According to HISS+SOC, a (110) film of SrLaAgIn (about 8 Å thick, with Zn for the outermost In) has a theoretical VBM–CBM gap of 0.0 eV. According to PBEsol, a neutral Al-site vacancy (V$_\text{Al}$) (site 5 of 5) in Ag$_3$Al$_5$ [#1] (32-atom cell, Ag-rich) has a formation enthalpy of 1.0 eV. According to MS-B86bl, the (1 1 0) surface of ordered MgSe$_{0.5}$Te$_{0.5}$ [#122] (13.1 Å film) has an electron affinity (EA) of 2.8 eV. According to rev-vdW-DF2, SrGaAlS4 [P4/nbm] has a formation enthalpy of -1.5 eV atom⁻¹. According to r2SCAN+SOC, a Cd dopant on an In site (Cd$_\text{In}$) (site 2 of 3) in Ag$_3$CuIn$_4$Te$_8$ [#81] (1 in 8) (remark: doubtful: it includes the strain energy of another functional's geometry) has a substitutional energy of 0.3 eV. According to optPBE-vdW, the (1 1 0) surface of Hf$_4$NbC$_2$N$_3$ [#107] (9.0 Å film) has an E$_{vac}$ − E$_F$ of 2.9 eV. At the PBEsol level, a neutral Hf-site vacancy (V$_\text{Hf}$) in HfPtPd$_2$ [#123] (32-atom cell) shows a DOS near E$_F$ (about ±0.4 eV) of 0.492 states/eV per atom. At the PBEsol level, a neutral interstitial F atom (F$_\text{i}$) in Al$_6$P$_2$As$_3$Sb [#25] (24-atom cell) shows a greatest distance moved by any host atom of 0.362 Å. At the HSE06 level, an Al dopant on a Hg site (Al$_\text{Hg}$) in HgGa$_2$S$_2$Se$_2$ [#1] (1 in 5) shows a theoretical largest spacing between adjacent energy levels near the Fermi level of 2.104 eV and a theoretical energy gap between occupied and unoccupied states of 0.000 eV. According to r2SCAN, a W dopant on a Ta site (W$_\text{Ta}$) in SbTaO$_4$ [#52] (1 in 8) has a substitutional energy of 3.6 eV. At the PBEsol level, a neutral Zn-site vacancy (V$_\text{Zn}$) (site 4 of 4) in ordered Mg$_{0.5}$Zn$_{0.5}$S$_{0.875}$Se$_{0.125}$ [#6] (32-atom cell) (remark: doubtful) shows a total magnetic moment per cell of 0.164 μB and a max. atomic spin moment m$_s$ of 0.060 μB. According to MACE-MPA-0 (machine-learned potential), BaPb$_3$ [#166] has a V/N of 35 Å³ per atom. According to vdW-DF3-opt1, the (1 0 0) surface of HfVGe [#129] (7.3 Å film) has a DOS near E$_F$ (about ±0.2 eV) of 0.981 states/eV per atom. According to r2SCAN+rVV10, SrAgCrSe$_3$ [#11] has a max. atomic spin moment m$_s$ of 3.106 μB. At the r2SCAN level, a Si dopant on a C site (Si$_\text{C}$) in TiTaC$_2$ [#141] (1 in 16) shows a DOS near E$_F$ (about ±0.4 eV) of 0.283 states/eV per atom. According to WC, a (0001) thin film of Au$_8$AgZn$_6$ (about 11 Å thick (on the ordered crystal's own axes)) has a DOS near E$_F$ (about ±0.2 eV) of 0.287 states/eV per atom.